Task: estimate the DFT (r2SCAN) result for ErAgGe (P-62m).
Answer: E$_f$ -0.71 eV atom⁻¹

Q: What does r2SCANh give for Na$_2$Sn$_2$Se$_3$ (No. 199)?
A: The E$_f$ is -0.80 eV atom⁻¹.

Task: estimate the r2SCAN+rVV10 result for CdAlSbS (No. 160).
Answer: mean atomic volume 27.0 Å³ per atom

Task: estimate the DFT (r2SCAN) result for a NiO(100) slab (No. 225) (remark: on (100), next to Ni).
Answer: r2SCAN H$_2$O(g) dissociative chemisorption barrier 2.17 eV, r2SCAN H$_2$O* dissociation barrier 2.78 eV, E$_{TS}$(H$_2$O dissociation, r²SCAN) 2.17 eV and DFT-r2SCAN energy of side-by-side H$_2$O dissociation products 1.88 eV

Task: estimate the DFT (r2SCAN) result for V(SH)S (Pm).
Answer: calculated energy gap 0.00 eV

Q: What does DFT (r2SCAN) give for Co$_2$AlO$_4$ (No. 74)?
A: The mean atomic volume is 9.4 Å³ per atom.

Task: estimate the DFT (r2SCAN) result for TiCuAl (No. 74).
Answer: formation energy E$_f$ of the most favorable swap defect between two different elements 0.18 eV

Q: What does DFT (r2SCAN) give for P$_4$O$_7$S (No. 2)?
A: The density ρ is 2.22 g/cm³, the energy relative to competing phases is 69 meV atom⁻¹ and the cohesion energy is 4.73 eV atom⁻¹.

Task: estimate the hybrid DFT (HSE06) result for CdZnSn$_2$As$_4$ (No. 82).
Answer: calculated min. direct gap 0.51 eV and calculated band gap including spin-orbit coupling 0.39 eV

Task: estimate the DFT (r2SCAN) result for the (101) surface of HfMoSi (Pnma).
Answer: N$_2$ adsorption energy ΔE$_{ads}$ in the molecular state from r2SCAN -2.19 eV

Task: estimate the the study of a defect (r2SCAN, against HSE06's band edges) result for arsenic at the tellurium position in B3 BeTe.
Answer: mid-gap defect formation energy in the most favourable chemical-potential limit -0.05 eV

Task: estimate the DFT (r2SCAN) result for Cu$_3$AsTe$_4$ (No. 215).
Answer: calculated energy gap 0.00 eV